{"formula": "clean W(110) surface", "case": "reaction HfCp(NMe2)3 → C11H22HfN3* + H* (by C-H scission; HfCp(NMe2)3 = (cyclopentadienyl)tris(dimethylamido)hafnium) at a full inhibitor layer of pyridine (bound by pyridine → C5H4N* + ½ H2; 4.7 per nm²), 1.48 nm² cell, gas at 10 Pa", "xc": "transition-state theory on optB88-vdW//r2SCAN+rVV10", "remark": "not checked against measurements; a product has no bond to the surface, and might desorb; with estimated vibrations", "log10(k_rev/s⁻¹) at 250 °C": -2.0}
{"formula": "clean Ru(0001) surface", "case": "reaction Ru(EtCp)2 → C14H17Ru* + H* (by C-H scission; Ru(EtCp)2 = bis(ethylcyclopentadienyl)ruthenium) at a full inhibitor layer of (dimethylamino)trimethylsilane (bound by SiMe3(NMe2) → SiC5H14N* + ½ H2; 1.9 per nm²), less one molecule per cell,, 1.57 nm² cell, gas at 10 Pa", "xc": "transition-state theory on rev-vdW-DF2//r2SCAN+rVV10", "remark": "not checked against measurements; an unconfirmed saddle; with estimated vibrations", "log10(k_rev/s⁻¹) at 250 °C": 11.0, "log10 of the reaction probability at 250 °C": 0.0}
{"formula": "clean (100) surface of TiN", "case": "reaction [C4H12NSi]* + Zr(NMe2)4 → NMe2* + [C4H12NSi]Zr(NMe2)3* (Zr(NMe2)4 = tetrakis(dimethylamido)zirconium) at a full inhibitor layer of bis(dimethylamino)dimethylsilane (bound by SiMe2(NMe2)2 → SiC4H12N* + C2H6N*; 1.1 per nm²), 1.78 nm² cell, gas at 10 Pa", "xc": "transition-state theory on rev-vdW-DF2//r2SCAN+rVV10", "remark": "not checked against measurements; a higher saddle may lie on the way; from a constrained structure, not a true saddle; other bonds change too; with estimated vibrations", "log10(k_rev/s⁻¹) at 250 °C": -0.3}
{"formula": "amorphous Al₂O₃ film surface with an areal OH density of 7.2/nm²", "case": "reaction O-H* + AsH3 → O-AsH2* + H2, 1.11 nm² cell, gas at 10 Pa", "xc": "transition-state theory on rev-vdW-DF2//r2SCAN+rVV10", "remark": "this method missed its lab check on sticking probabilities; a lower path may exist; a product has no bond to the surface, and might desorb; includes a surface proton's move; one patch of a glass that a learned potential made; the slab has a lower form", "log10(k_rev/s⁻¹) at 250 °C": -0.2}
{"formula": "clean Mo(110) surface", "case": "reaction Mo(PhEt)2 → C16H19Mo* + H* (by C-H scission; Mo(PhEt)2 = bis(ethylbenzene)molybdenum) at a full inhibitor layer of acetic acid (bound by AcOH → C2H3O* + O* + ½ H2; 3.9 per nm²), less one molecule per cell,, 1.54 nm² cell, gas at 10 Pa", "xc": "transition-state theory on r2SCAN+rVV10", "remark": "not checked against measurements; an unconfirmed saddle; the inhibitors move aside, over an unknown barrier; with estimated vibrations", "log10(k_rev/s⁻¹) at 250 °C": 6.2, "log10 of the reaction probability at 250 °C": 0.0}
{"formula": "methylated amorphous SiO2 (a model of SiOCH), with 2.8 Si-CH3 and 1.4 OH per nm²", "case": "reaction O-H* + Ru(acac)3 → O-Ru(acac)2* + Hacac (Ru(acac)3 = tris(acetylacetonato)ruthenium) at a full inhibitor layer of bis(dimethylamino)dimethylsilane (bound by SiMe2(NMe2)2 + H* → SiC4H12N* + C2H7N; 0.7 per nm²), 1.45 nm² cell, gas at 10 Pa", "xc": "transition-state theory on optB88-vdW//r2SCAN+rVV10", "remark": "not checked against measurements; one patch of a glass that a learned potential made; the slab may have a lower form; with estimated vibrations", "log10(k_rev/s⁻¹) at 250 °C": 8.7, "log10 of the desorption rate constant of the gaseous product in s⁻¹ at 250 °C": 12.4, "log10 of the reaction probability at 250 °C": -20.0}
{"formula": "amorphous HfO₂ film surface with an areal OH density of 6.7/nm²", "case": "reaction HfCl4 → HfCl3* + Cl* at a full inhibitor layer of (dimethylamino)trimethylsilane (bound by SiMe3(NMe2) + H* → SiC3H9* + C2H7N; 2.5 per nm²), less one molecule per cell,, 1.19 nm² cell, gas at 10 Pa", "xc": "transition-state theory on r2SCAN+rVV10", "remark": "not checked against measurements; an unconfirmed saddle; in the adsorbed product the ligand only bridges to the surface; one patch of a glass that a learned potential made; with estimated vibrations", "log10(k_rev/s⁻¹) at 250 °C": 5.3}
{"formula": "clean Cu(111) surface", "case": "reaction [C5H7O2]* + Hf(NMe2)4 → NMe2* + [C5H7O2]Hf(NMe2)3* (Hf(NMe2)4 = tetrakis(dimethylamido)hafnium) at a full inhibitor layer of acetylacetone (enol) (bound by Hacac → C5H7O2* + ½ H2; 2.7 per nm²), less one molecule per cell,, 1.48 nm² cell, gas at 10 Pa", "xc": "transition-state theory on optB88-vdW//r2SCAN+rVV10", "remark": "not checked against measurements; a product has no bond to the surface, and might desorb; from a constrained structure, not a true saddle; with estimated vibrations", "log10(k_rev/s⁻¹) at 250 °C": 7.0}
{"formula": "NH₂/NH-terminated amorphous Si₃N₄ (4.3 NH₂/nm², 4.3 NH/nm²)", "case": "reaction [C4H10N]H* + RuO4 → [C4H10N]ORuO2(OH)* at a full inhibitor layer of butylamine (bound by BuNH2 → C4H11N*; 1.7 per nm²), less one molecule per cell,, 1.16 nm² cell, gas at 10 Pa", "xc": "transition-state theory on r2SCAN+rVV10", "remark": "not checked against measurements; a higher saddle may lie on the way; a lower path may exist; an unconfirmed saddle; its edge-sharing tetrahedra may be unusually reactive; one patch of a glass that a learned potential made; the slab has a lower form; with estimated vibrations", "log10(k_rev/s⁻¹) at 250 °C": -7.8, "log10 of the reaction probability at 250 °C": -4.4}